* zinc-blende GaAs, Be_Ga-O_As associate, charge -1, spin 1/2, about Cs symmetry, nucleus: As with 4 Ga at 2.44 to 2.46 Å, 2.46 Å from the atom with the most spin, mean of 2 alike: DFT-HSE06 (remark: this charge is never the stable one) quadrupole coupling eQVzz/h of ⁷⁵As 20.4 MHz, field-gradient asymmetry η 0.32, net spin on the atom (in its Voronoi cell) 0.051 electrons, net s spin on the atom (in its PAW sphere) 0.004 electrons, net p spin on the atom (in its PAW sphere) 0.018 electrons, net d spin on the atom (in its PAW sphere) 0.002 electrons